Calculated properties

- Pt10NiPd in C2/m: PBEsol+DMFT largest screened d-shell local moment in the paramagnetic phase 0.339 μB, largest equal-time local magnetic moment of any d shell 1.060 μB, mass enhancement factor 1.145
- CoVRhSe4 in Cm: PBEsol+DMFT largest screened d-shell local moment in the paramagnetic phase 1.388 μB, largest equal-time local magnetic moment of any d shell 2.165 μB
- ordered Zr0.8Ti0.2N in R-3m: PBEsol+DMFT largest screened d-shell local moment in the paramagnetic phase 0.094 μB, largest equal-time local magnetic moment of any d shell 1.411 μB, mass enhancement factor 1.054
- CoPd7 in Fm-3m, on the lattice of CoFe7: PBEsol+DMFT largest screened d-shell local moment in the paramagnetic phase 1.815 μB, largest equal-time local magnetic moment of any d shell 1.958 μB